| Compound | Symmetry | Theory | Remark | Total magnetic moment per atom [μ_B/atom] |
|---|---|---|---|---|
| trigonal GaBeAsTe | P3m1, #156 | r2SCAN+rVV10 | - | 0.0 |
| cubic AlMg₃Yb₄ | Im3̄m, #229 | DFT-r2SCAN | - | 0.1 |
| hexagonal TaCsTe₃ | P6₃mc, #186 | DFT-r2SCAN | - | 0.0 |
| monoclinic FeCa₂N₂ | C2/m, #12 | DFT-r2SCAN | - | 0.0 |
| hexagonal NiCsSb₃ | P6₃/mmc, #194 | r2SCAN+rVV10 | - | 0.0 |
| cubic Fe₄YLa | F4̄3m, #216 | DFT-r2SCAN | - | 1.3 |
| orthorhombic ZrK₂SiO₅ | Cmcm, #63 | DFT-r2SCAN | - | 0.0 |
| FeGaO(PO4) | C2/m | DFT-r2SCAN | - | 0.0 |
| tetragonal BiAgOI₂ | P4/nmm, #129 | r2SCAN+rVV10 | - | 0.0 |
| rhombohedral phosphorus triiodide | R3m, #160 | HSE06+D3 | - | 0.0 |
| trigonal SrGe₃Br₅ | P3̄m1, #164 | r2SCAN+rVV10 | - | 0.0 |
| orthorhombic Fe₃V | Immm, #71 | DFT-r2SCAN | - | 1.4 |
| rhombohedral potassium calcium fluoride | R3c, #161 | r2SCAN0 | - | 0.0 |
| orthorhombic ordered Mg₀.₅Cd₀.₅Se | Pmc2₁, #26 | r2SCAN+rVV10 | - | 0.0 |
| Co4AlSi3 | R3 | DFT-PBE | - | 0.1 |
| hexagonal AuBa₂LiP₂ | P6̄m2, #187 | r2SCAN+rVV10 | - | 0.0 |
| La3Rh4Ge4 | Immm | DFT-r2SCAN | - | 0.0 |
| triclinic SnTl₄Se₂S₂ | P1̄, #2 | DFT-r2SCAN | - | 0.0 |
| hexagonal AlSrBO₄ | P6₃, #173 | DFT-HSE06 | - | 0.0 |
| Ni6Ge2As | P-62m | DFT-r2SCAN | - | 0.0 |
| tetragonal Ag₂BaTe₂ | I4/mmm, #139 | HSEsol | - | 0.0 |
| hexagonal Mg₃Ba₂Li | P6₃/mmc, #194 | DFT-r2SCAN | - | 0.0 |
| monoclinic NiCu₄Ge₂S₇ | C2, #5 | DFT-r2SCAN | - | 0.0 |
| monoclinic TcFeCa₂O₆ | P2₁/c, #14 | DFT-r2SCAN | - | 0.0 |
| NaCdAs | P4/nmm | DFT-PBE | - | 0.0 |
| CaY2Te4 | R-3m | r2SCAN+rVV10 | - | 0.0 |
| tetragonal VPuO₄ | I4₁/amd, #141 | DFT-r2SCAN | - | 0.0 |
| cubic SnAu₂Mg | Fm3̄m, #225 | DFT-PBE | - | 0.0 |
| orthorhombic Mn₃Cs₄F₁₂ | Cmmm, #65 | r2SCAN+U | the magnetic order is undecided | 0.0 |
| monoclinic BeSbF₅ | P2₁/c, #14 | r2SCAN+rVV10 | - | 0.0 |
| orthorhombic AlSrSbTe₄ | Imma, #74 | DFT-r2SCAN | - | 0.0 |
| rhombohedral OsPa₂Se | R3̄m, #166 | DFT-r2SCAN | - | 0.0 |